Simulation summary

| Formula | Symmetry | System | Method | Remark | Result |
|---|---|---|---|---|---|
| tetragonal SrTiO3 | - | osmium replacing titanium (Os_Ti), charge +2, spin 1, about C1 symmetry, nucleus: Ti with 6 O at 1.88 to 2.01 Å, 3.94 Å from the atom with the most spin | r²SCAN on HSE06 geometries | hardly checked against measurements for such a metal; some of the distortion may be the host's own; in a test radical the isotropic part was over 25% off the all-electron value | isotropic hyperfine parameter a for ⁴⁷Ti 0.81 MHz; ⁴⁷Ti anisotropic hyperfine coupling b (A∥ = a + 2b) -0.09 MHz |
| rutile TiO2 | P42/mnm | complex formed by gallium replacing titanium and a vacancy on the oxygen sublattice (Ga_Ti–V_O), charge 0, spin 1/2, about C1 symmetry, nucleus: Ti with 6 O at 2.00 to 2.02 Å, with the most spin | DD-PBE0 on HSE06 geometries | hardly checked against measurements for such a metal; the defect's images may have set the spin's place; much of the isotropic part may be the PAW potential's error; the orbital term is left out, and may be large | isotropic hyperfine parameter a for ⁴⁷Ti 20.6 MHz |